First-principles data

(HF)4(ClF) [#8], element: Cl, hole: whole by r²SCAN, with a whole hole -> Cl K-edge E0 (first inflection, FCH) 2821.6 eV, energy of the first absorption maximum at the chlorine K edge in the full-core-hole (FCH) approximation 2822.0 eV, absorption cross-section at the first Cl K-edge peak with a full core hole 0.477 Mb, Cl K-edge XAS energy at maximum intensity, E_max (FCH) 2822.0 eV